Simulation summary

r²SCAN+U+rVV10 gives the (011) face of Fe2TiO5 (iron(III) titanate) (Cmcm, no. 63) a semilocal electron affinity of 3.90 eV and a semilocal ionisation energy of 6.49 eV.
r²SCAN+rVV10 gives the (010) face of SiTe (silicon monotelluride) (Cmc2_1, no. 36) a semilocal electron affinity of 4.05 eV and a semilocal ionisation energy of 4.70 eV.
r²SCAN predicts that the (100) face of CaSeO3 (calcium selenite) (P2_1/c, no. 14) has a semilocal electron affinity of 1.34 eV and a semilocal ionisation energy of 6.16 eV.
r²SCAN+rVV10 gives the (0001) surface of Cs2Zr(BO3)2 (R-3m) a semilocal electron affinity of -0.79 eV and a semilocal ionisation energy of 3.20 eV.
r²SCAN+rVV10 gives the (010) face of CuGe2P3 (Cc, no. 9) a semilocal electron affinity of 4.61 eV and a semilocal ionisation energy of 4.80 eV.
r²SCAN+rVV10 gives the (010) face of BeB2C2 (Pmmn, no. 59) a semilocal electron affinity of 3.33 eV and a semilocal ionisation energy of 3.71 eV.
r²SCAN+rVV10 predicts that the (111) face of Cs3Co(NO2)6 (caesium cobaltinitrite) (Fm-3, no. 202) (remark: about 1.6 eV more on a face of like energy) has a semilocal electron affinity of 2.28 eV and a semilocal ionisation energy of 5.42 eV.
r²SCAN+rVV10 predicts that the (11-1) face of Ag2Al2Te3Se (C2, no. 5) has a semilocal electron affinity of 3.72 eV and a semilocal ionisation energy of 5.47 eV.
r²SCAN+rVV10 predicts that the (100) face of Hg3ZnS4 (P-43m, no. 215) has a semilocal electron affinity of 5.24 eV and a semilocal ionisation energy of 5.64 eV.
r²SCAN gives the (010) face of MgHgSe2 (Pmn2_1, no. 31) a semilocal electron affinity of 5.08 eV and a semilocal ionisation energy of 5.95 eV.
r²SCAN+rVV10 predicts that the (101) surface of Na2HgTe2 (Ibam) has a semilocal electron affinity of 4.07 eV and a semilocal ionisation energy of 4.84 eV.
r²SCAN+rVV10 gives the (0001) surface of K3TmV2O8 (P-3m1) (remark: the crystal distorts in a learned potential; 4f levels left out) a semilocal electron affinity of 2.71 eV and a semilocal ionisation energy of 6.49 eV.
r²SCAN+rVV10 gives the (0001) face of rhombohedral holmium oxide fluoride (remark: 4f levels left out) a semilocal electron affinity of 1.43 eV and a semilocal ionisation energy of 7.00 eV.
r²SCAN+rVV10 predicts that the (01-12) face of IrF3 (iridium(III) fluoride) (R-3c, no. 167) (remark: about 0.4 eV less on a face of like energy) has a semilocal electron affinity of 5.74 eV and a semilocal ionisation energy of 7.47 eV.
r²SCAN+rVV10 gives the (311) face of SrNb2O6 (strontium metaniobate) (Fm-3m, no. 225) (remark: the crystal distorts in a learned potential) a semilocal electron affinity of 4.96 eV and a semilocal ionisation energy of 6.89 eV.
r²SCAN predicts that the (410) face of BaCd(SeO3)2 (Pnma, no. 62) (remark: about 0.6 eV less on a face of like energy) has a semilocal electron affinity of 2.95 eV and a semilocal ionisation energy of 6.66 eV.
r²SCAN+rVV10 gives the (100) face of perovskite lanthanum indium oxide (remark: about 0.4 eV less on a face of like energy) a semilocal electron affinity of 2.64 eV and a semilocal ionisation energy of 6.17 eV.
r²SCAN+rVV10 gives the (010) face of HgCd2Te3 (Cc, no. 9) a semilocal electron affinity of 4.80 eV and a semilocal ionisation energy of 5.40 eV.
r²SCAN+rVV10 predicts that the (100) face of CdZnS2 (P-4m2, no. 115) has a semilocal electron affinity of 4.31 eV and a semilocal ionisation energy of 6.22 eV.
r²SCAN+rVV10 predicts that the (112) surface of scheelite-type AgTcO4 (I41/a) (remark: about 0.6 eV less on a face of like energy) has a semilocal electron affinity of 5.66 eV and a semilocal ionisation energy of 7.22 eV.
r²SCAN+rVV10 predicts that the (001) face of HgC4N2H14Br4 (P2_1/c, no. 14) has a semilocal electron affinity of 4.38 eV and a semilocal ionisation energy of 6.39 eV.
r²SCAN+rVV10 predicts that the (0001) face of hexagonal gallium monotelluride (P6_3/mmc, no. 194) has a semilocal electron affinity of 4.21 eV and a semilocal ionisation energy of 4.42 eV. In experiments on GaTe (C2/m), the ionisation energy is 4.95 eV.
r²SCAN+rVV10 predicts that the (100) face of Ho4O4S3 (Amm2, no. 38) (remark: a learned potential puts a cut that couldn't be used 0.09 J/m² lower; 4f levels left out) has a semilocal electron affinity of 2.94 eV and a semilocal ionisation energy of 5.28 eV.
r²SCAN+rVV10 gives the (111) surface of Sc2Ti2O7 (C2/m) (remark: about 0.9 eV more on a face of like energy) a semilocal electron affinity of 2.90 eV and a semilocal ionisation energy of 7.10 eV.